Calculated properties

crystal  space group  case  measured  method  remark  result
FePtO3  R-3  -  -  MACE-MPA-0 (machine-learned potential)  not the ground state  shear modulus (Hill average) 45.19 GPa; Young's modulus (Hill average) 124.5 GPa; Poisson's ratio (Hill average) 0.377; longitudinal speed of sound in a polycrystal 5.166 km/s; transverse speed of sound in a polycrystal 2.296 km/s; elastic Debye temperature 340.9 K
BaP$_{2}$HfO$_{6}$  R$\bar{3}$m, #166  fixed BaB$_{2}$HfO$_{6}$ cell  -  r²SCAN  doubtful: a control may not isolate what it is meant to, or may not be quite as described  shear modulus (Hill average) 42.26 GPa; Young's modulus (Hill average) 113.6 GPa
intermetallic Fe$_{4}$Co$_{3}$Mn  Pmmm, #47  -  -  PET-OMat-S (machine-learned potential)  -  shear modulus (Hill average) 72.94 GPa; Young's modulus (Hill average) 170.6 GPa; Poisson's ratio (Hill average) 0.170; longitudinal speed of sound in a polycrystal 4.631 km/s; transverse speed of sound in a polycrystal 2.921 km/s; elastic Debye temperature 429.7 K
chromium bromide CrBr$_{2}$  C2/m, #12  -  -  rVV10  -  shear modulus (Hill average) 9.98 GPa; Young's modulus (Hill average) 25.91 GPa; largest spin moment on one atom 3.601 μB; Poisson's ratio (Hill average) 0.298
manganese carbide Mn$_{5}$C$_{3}$  I4/mcm, #140  fixed Mn$_{5}$B$_{3}$ cell  -  PBEsol  doubtful: a control may not isolate what it is meant to, or may not be quite as described  shear modulus (Hill average) 39.24 GPa; Young's modulus (Hill average) 105.7 GPa; elastic constant C11 235.7 GPa; elastic constant C12 36.76 GPa; elastic constant C13 182.7 GPa; elastic constant C33 257.2 GPa
titanium chromium germanide TiCr$_{6}$Ge$_{6}$  P6/mmm, #191  -  -  PET-OMat-S (machine-learned potential)  -  shear modulus (Hill average) 99.09 GPa; Young's modulus (Hill average) 247.2 GPa; elastic constant C11 282.6 GPa; elastic constant C12 103.8 GPa; elastic constant C13 89.60 GPa; elastic constant C33 340.2 GPa
intermetallic Ta$_{7}$Mo  P4/mmm, #123  -  -  EAM (force field)  -  shear modulus (Hill average) 71.41 GPa; Young's modulus (Hill average) 191.2 GPa; elastic constant C11 304.0 GPa; elastic constant C12 126.6 GPa; elastic constant C13 163.4 GPa; elastic constant C33 265.9 GPa
Hf2CSb  P63/mmc  -  -  SevenNet-0 (machine-learned potential)  -  shear modulus (Hill average) 55.63 GPa; Young's modulus (Hill average) 145.0 GPa; elastic constant C11 199.8 GPa; elastic constant C12 84.37 GPa; elastic constant C13 91.30 GPa; elastic constant C33 171.2 GPa
intermetallic Rh$_{3}$Pt$_{2}$Ni  C2/m, #12  -  -  MACE-MPA-0 (machine-learned potential)  -  shear modulus (Hill average) 104.7 GPa; Young's modulus (Hill average) 275.9 GPa; Poisson's ratio (Hill average) 0.318; longitudinal speed of sound in a polycrystal 5.162 km/s; transverse speed of sound in a polycrystal 2.666 km/s; elastic Debye temperature 366.7 K
intermetallic TaCo$_{6}$Ag$_{5}$  Cmmm, #65  -  -  EAM (force field)  doubtful: it relaxed to a cell whose proportions differ from the given one's by over 8%  shear modulus (Hill average) 50.26 GPa; Young's modulus (Hill average) 135.7 GPa; Poisson's ratio (Hill average) 0.350; longitudinal speed of sound in a polycrystal 4.583 km/s; transverse speed of sound in a polycrystal 2.199 km/s; elastic Debye temperature 303.3 K
zirconium nitride ZrN  P$\bar{6}$2m, #189  -  ZrN (fcc, Fm-3m): Young's modulus 510 GPa; ZrN (rock salt, Fm-3m): shear modulus 153 GPa (average shear modulus)  MACE-MPA-0 (machine-learned potential)  -  shear modulus (Hill average) 88.46 GPa; Young's modulus (Hill average) 232.3 GPa; elastic constant C11 322.3 GPa; elastic constant C12 168.2 GPa; elastic constant C13 120.9 GPa; elastic constant C33 400.8 GPa
CdSiO$_{3}$  R$\bar{3}$, #148  -  -  PET-OMat-S (machine-learned potential)  -  shear modulus (Hill average) 60.32 GPa; Young's modulus (Hill average) 161.1 GPa; elastic constant C11 332.7 GPa; elastic constant C12 130.6 GPa; elastic constant C13 83.91 GPa; elastic constant C33 237.0 GPa
intermetallic OsSn$_{2}$  Fmmm, #69  -  -  SevenNet-0 (machine-learned potential)  -  shear modulus (Hill average) 21.38 GPa; Young's modulus (Hill average) 60.38 GPa; elastic constant C11 156.3 GPa; elastic constant C12 97.42 GPa; elastic constant C13 92.24 GPa; elastic constant C33 153.0 GPa
NaBa$_{2}$O$_{6}$Br  Fm$\bar{3}$m, #225  -  -  MACE-MPA-0 (machine-learned potential)  -  shear modulus (Hill average) 39.58 GPa; Young's modulus (Hill average) 100.0 GPa; elastic constant C11 119.5 GPa; elastic constant C12 46.04 GPa; elastic constant C44 41.61 GPa; Poisson's ratio (Hill average) 0.264
MgP2O6  P-31m  -  -  vdW-DF2  -  shear modulus (Hill average) 105.7 GPa; Young's modulus (Hill average) 259.8 GPa; elastic constant C11 436.1 GPa; elastic constant C12 134.6 GPa; elastic constant C13 44.09 GPa
Zr2TiCo3Cu6  Cmcm  -  -  SevenNet-l3i5 (machine-learned potential)  -  shear modulus (Hill average) 28.64 GPa; Young's modulus (Hill average) 80.94 GPa; highest zone-centre vibration of the computed cell 265.3 cm⁻¹; energy relative to the Fmmm order -5.491 meV/atom; Poisson's ratio (Hill average) 0.413; longitudinal speed of sound in a polycrystal 4.869 km/s
strontium zinc silicide Sr$_{4}$ZnSi$_{3}$  Pmm2, #25  -  -  MACE-MPA-0 (machine-learned potential)  -  shear modulus (Hill average) 24.83 GPa; Young's modulus (Hill average) 61.69 GPa; Poisson's ratio (Hill average) 0.242; longitudinal speed of sound in a polycrystal 4.485 km/s; transverse speed of sound in a polycrystal 2.615 km/s; elastic Debye temperature 282.4 K
InAl$_{5}$As$_{3}$Bi$_{3}$  P3m1, #156  -  -  MACE-MPA-0 (machine-learned potential)  -  shear modulus (Hill average) 19.06 GPa; Young's modulus (Hill average) 50.70 GPa; elastic constant C11 75.09 GPa; elastic constant C12 34.97 GPa; elastic constant C13 34.46 GPa; elastic constant C33 91.25 GPa
intermetallic Co$_{2}$Ni$_{2}$AlSn  Pmc2$_{1}$, #26  -  -  PET-OMat-S (machine-learned potential)  -  shear modulus (Hill average) 51.73 GPa; Young's modulus (Hill average) 139.6 GPa; Poisson's ratio (Hill average) 0.350; longitudinal speed of sound in a polycrystal 5.199 km/s; transverse speed of sound in a polycrystal 2.500 km/s; elastic Debye temperature 358.3 K
PbSnSTe  P21/m  -  -  PET-OMAD-S (machine-learned potential)  -  shear modulus (Hill average) 24.25 GPa; Young's modulus (Hill average) 61.85 GPa; Poisson's ratio (Hill average) 0.275; longitudinal speed of sound in a polycrystal 3.313 km/s; transverse speed of sound in a polycrystal 1.845 km/s; elastic Debye temperature 200.7 K
NbLi7  Fm-3m  -  -  PBEsol  doubtful: the cell is unstable against strain in DFT  shear modulus (Hill average) 9.77 GPa; Young's modulus (Hill average) 25.65 GPa; elastic constant C11 26.30 GPa; elastic constant C12 21.04 GPa; elastic constant C44 21.56 GPa; Poisson's ratio (Hill average) 0.312
RbGeBiI$_{6}$  P312, #149  -  -  PET-OMat-S+D3(BJ) (machine-learned potential)  -  shear modulus (Hill average) 3.04 GPa; Young's modulus (Hill average) 8.44 GPa; elastic constant C11 21.42 GPa; elastic constant C12 14.17 GPa; elastic constant C13 9.81 GPa; elastic constant C33 11.92 GPa
intermetallic Hf$_{3}$NbAl$_{12}$  Im$\bar{3}$m, #229  -  -  SevenNet-0 (machine-learned potential)  -  shear modulus (Hill average) 21.51 GPa; Young's modulus (Hill average) 60.54 GPa; elastic constant C11 127.2 GPa; elastic constant C12 99.98 GPa; elastic constant C44 29.20 GPa; Poisson's ratio (Hill average) 0.407
Ba2TlVO6  R-3  -  -  PET-OMAD-S (machine-learned potential)  doubtful: the cell is unstable against strain in DFT  shear modulus (Hill average) 23.94 GPa; Young's modulus (Hill average) 67.82 GPa; elastic constant C11 167.8 GPa; elastic constant C12 136.8 GPa; elastic constant C13 99.00 GPa; elastic constant C33 210.8 GPa